V₂RaF₆ (#162) by r2SCAN+U -> net magnetic moment 0.00 μB per atom
Co3TeO8 (P1) by HSE -> sizes of the largest moments within atomic spheres (O) 0.55 μB, sizes of the largest moments within atomic spheres (Co) 0.19 μB
cubic dititanium carbide by r²SCAN -> electrons per atom (filled shells, Ti 3d) 2.8, band centre from the Fermi level (filled shells, Ti 3d) -2.07 eV, electrons per atom (filled shells, C 2p) 3.4, band centre from the Fermi level (filled shells, C 2p) -3.58 eV
C14H14Cl2CuN2O (P21) by r2SCAN+rVV10 -> electrons per atom (filled shells, C 2p) 2.8, band centre from the valence band top (filled shells, C 2p) -5.17 eV, electrons per atom (filled shells, O 2p) 5.0, band centre from the valence band top (filled shells, O 2p) -5.42 eV, electrons per atom (filled shells, Cl 3p) 5.6, band centre from the valence band top (filled shells, Cl 3p) -1.75 eV
RbLi2Cd2F7 (I4/mmm) by r2SCAN shifted to the HSE06 gap -> refractive index at long wavelengths 1.48, electronic permittivity 2.18, refractive index at 589 nm 1.49, birefringence at long wavelengths 0.000, birefringence at 589 nm 0.000, Abbe number 77
SrZnSb2 (P4/nmm) by r2SCAN+rVV10 -> states at Fermi level with spin-orbit coupling 0.13 per eV per atom
Zn₉Co₄Y₁₁ (#65) by r²SCAN -> mean Bader basin volume (Y) 17.0 Å³, mean Bader basin volume (Co) 21.9 Å³, mean Bader basin volume (Zn) 25.8 Å³
Ca2Ir2Ga (C2/c), 193Ir Mössbauer spectrum by r²SCAN -> isomer shift against Ir metal (Ir) 1.44 mm/s
ZnIr₂Zr₃ (#123) by r²SCAN -> resistivity times mean free path along worst axis 22.5 ×10⁻¹⁶ Ω m²
C₁₄H₁₁BrN₂O₄ (#2) by r2SCAN + spin-orbit coupling -> r2SCAN gap with the coupling 1.81 eV
AlBiO₃ (#14) by r2SCAN + spin-orbit coupling -> valence spin splitting 0.00 meV, valence spin splitting coefficient α 0.00 eV Å, conduction spin splitting 0.00 meV, conduction spin splitting coefficient α 0.00 eV Å
Rh₂SeSCl₂ (#8) by r2SCAN+rVV10 shifted to the HSE06 gap -> computed onset above band gap 0.26 eV, onset of direct absorption at 10 per μm 2.67 eV, direct absorption at 589 nm 0.37 per μm, efficiency of an ideal solar cell 0.5 μm thick by direct absorption 17.0 %
MoCrSe₄ (#187) by r2SCAN+rVV10 -> field gradient Vzz (Cr) -4.26 ×10²¹ V/m², field gradient's asymmetry (Cr) 0.71, quadrupole coupling size (Cr) 15.4 MHz, highest NQR line (Cr) 8.34 MHz, field gradient Vzz (Mo) -7.01 ×10²¹ V/m², field gradient's asymmetry (Mo) 0.07
Nb₆LaK₂Cl₁₈ (#148) by HSE -> sizes of the largest moments within atomic spheres (Nb) 0.11 μB
Ga₂CuPd₆ (#136) by r²SCAN -> colour CIELAB (L*) 82, colour CIELAB (a*) 0.00, colour CIELAB (b*) 4, colour CIELAB (C*) 4
CrYbF₆ (#148) by r2SCAN+U shifted to the HSE06 gap -> refractive index at 589 nm (across c) 1.47, refractive index at 589 nm (along c) 1.49
K3Na8Fe(NO3)2(SO4)6·6H2O (R-3) by r2SCAN+U+rVV10 shifted to the HSE06 gap -> refractive index at 589 nm (across c) 1.56, refractive index at 589 nm (along c) 1.51 [experimental value: refractive index 1.502 (ungemachite, at 589 nm, in the basal plane), refractive index 1.449 (ungemachite, at 589 nm, along c)]
AmPaO₄ (#123) by r2SCAN shifted to the HSE06 gap -> computed onset above band gap 0.47 eV, onset of direct absorption at 10 per μm 3.07 eV, direct absorption at 589 nm 0.00 per μm, efficiency of an ideal solar cell 0.5 μm thick by direct absorption 6.2 %
yttrium oxyorthogermanate (#15) by r2SCAN shifted to the HSE06 gap -> onset of direct absorption at 1 per μm 6.13 eV, computed onset above band gap 0.27 eV, onset of direct absorption at 10 per μm 6.86 eV, direct absorption at 589 nm 0.00 per μm, efficiency of an ideal solar cell 0.5 μm thick by direct absorption 0.0 %
PtTiSr (#129) by r²SCAN -> plasma frequency 3.36 eV, rms Fermi velocity 3.63 ×10⁵ m/s, resistivity times mean free path 16.8 ×10⁻¹⁶ Ω m², lowest plasma frequency 1.43 eV, highest plasma frequency 3.99 eV, resistivity times mean free path along best axis 11.9 ×10⁻¹⁶ Ω m²
SnAgTi₂ (#123) by r²SCAN -> shear modulus 62.4 GPa, Young's modulus 158 GPa, Poisson ratio 0.27, density 7.35 g/cm³, hydrostatic bulk modulus 113 GPa, universal anisotropy index 0.65
FeSrBa₂O₆ (#225) by r2SCAN+U -> bulk modulus 110 GPa
Ni₈Si₂Sb (#12) by r²SCAN -> width of hyperbolic range 0.00 eV, mean interband ε2 from 800 to 2500 nm 36
CaZr(AsO4)2 (I-4m2) by GW (G0W0 from r2SCAN) -> computed band gap 6.67 eV